DFT results

## LaAu (Cmcm)
r2SCAN+rVV10 results
formation energy: -0.87 eV/atom